DFT results

Cd4 Hg3 Mg1 S8 (space group P3m1, trigonal) was studied in r2SCAN meta-GGA, where its V/N equals 25.3 Å3/atom.
Ag1 Cs2 Li1 O4 Th1 (space group Cm, monoclinic) (lattice fixed to that of Rb2LiAgThO4) was studied in DFT (PBEsol), where its computed energy gap equals 2.72 eV.
Ag3 P1 S2 Te2 (space group C2, monoclinic) was studied in HSE06 hybrid DFT, where its computed energy gap equals 1.52 eV.
Within r2SCAN meta-GGA, C2 Ge1 Sn3 (space group I-4m2, tetragonal) (remark: doubtful: the cell and its end members may not have kept one structure) is found to have an alloy formation enthalpy from the I-4m2 parent compounds Ge2C and Sn2C of 15.26 meV per atom.
Within DFT-LDA, N1 Pd1 Zr2 (space group P6_3/mmc, hexagonal) (remark: doubtful: it includes the strain energy of another functional's geometry) is found to have a formation energy per atom of -1.28 eV atom⁻¹.
Within PET-OMat-S (machine-learned potential), MgAu2S4 (space group I41/a) is found to have a highest zone-center phonon frequency of the computed cell of 357.4 cm^-1.
Within optB88-vdW, Li1 O2 Sc1 (space group P6_3/mmc, hexagonal) is found to have a wavenumber of the lowest-lying optical phonon at the Brillouin zone centre (negative if imaginary) of -138.2 cm^-1.
N2 V1 Zr3 (space group Amm2, orthorhombic) was studied in r2SCAN meta-GGA, where its electronic density of states near the Fermi level (within about 0.2 eV) equals 0.521 states/eV per atom, its directionally averaged bare plasma frequency equals 3.179 eV and its orientationally averaged ρλ figure of merit equals 17.46 10⁻¹⁶ Ω m².